According to DFT (r2SCAN), MnFeNS [No. 33] has a net magnetization of 0.00 μB per atom.

According to r2SCAN+rVV10, Cr3S4-type Co$_{3}$Se$_{4}$ has a net magnetization of 0.00 μB per atom.

According to r2SCAN+rVV10, HgCdZn$_{2}$S$_{4}$ [No. 121] has a net magnetization of 0.00 μB per atom.

According to DFT (r2SCAN), V$_{2}$Mo$_{2}$C$_{3}$ [No. 139] has a net magnetization of 0.00 μB per atom.

According to DFT (r2SCAN), Hf$_{3}$Ge$_{2}$ [No. 127] has a net magnetization of 0.00 μB per atom.

According to r2SCAN+U, Ni(BrO$_{3}$)$_{2}$ [No. 143] (remark: the magnetic order is undecided) has a net magnetization of 0.22 μB per atom.

At the DFT (r2SCAN) level, TiNb$_{3}$Al$_{20}$ [No. 149] shows a net magnetization of 0.10 μB per atom.

According to rev-vdW-DF2, Ta$_{7}$Nb$_{11}$Te$_{24}$ [No. 6] has a net magnetization of 0.00 μB per atom.

According to hybrid DFT (HSE06), HfZrO4 [Pc] has a net magnetization of 0.00 μB per atom.

At the hybrid DFT (HSE06) level, Ge$_{2}$O$_{3}$ [No. 167] shows a net magnetization of 0.00 μB per atom.

At the DFT (r2SCAN) level, LiCuBe$_{6}$Al [No. 109] shows a net magnetization of 0.00 μB per atom.

At the DFT (r2SCAN) level, ScSiS3 [R-3] shows a net magnetization of 0.00 μB per atom.

At the DFT (r2SCAN) level, RbInSn$_{3}$Ge$_{2}$ [No. 7] shows a net magnetization of 0.00 μB per atom.

At the DFT (r2SCAN) level, SrTm$_{5}$MgS$_{8}$ [No. 71] (remark: 4f moments left out) shows a net magnetization of 0.00 μB per atom.

According to r2SCAN+rVV10, NaLi$_{2}$Ga$_{9}$Sn$_{3}$P$_{12}$ [No. 156] has a net magnetization of 0.00 μB per atom.

At the DFT (r2SCAN) level, MnAg3 [Pm-3m] shows a net magnetization of 0.00 μB per atom.

According to DFT (r2SCAN), Cu$_{4}$Ti$_{11}$S$_{24}$ [No. 148] has a net magnetization of 0.00 μB per atom.

At the r2SCAN+rVV10 level, Pb$_{3}$Bi$_{2}$Te$_{6}$ [No. 12] shows a net magnetization of 0.00 μB per atom.

At the DFT (r2SCAN) level, Li12Ca2La2Te3 [R-3m] shows a net magnetization of 0.00 μB per atom.

According to DFT (r2SCAN), SnNb$_{3}$O$_{8}$ [No. 47] has a net magnetization of 0.00 μB per atom.

According to hybrid DFT (HSE06), orthorhombic CaHfO$_{3}$ [No. 62] has a net magnetization of 0.00 μB per atom.

At the DFT (r2SCAN) level, Nb6PtPb [Pm-3] shows a net magnetization of 0.00 μB per atom.

At the r2SCAN+D4 level, HfNbBi$_{2}$ [No. 38] shows a net magnetization of 0.00 μB per atom.

According to DFT (r2SCAN), SrAlSn [No. 44] has a net magnetization of 0.00 μB per atom.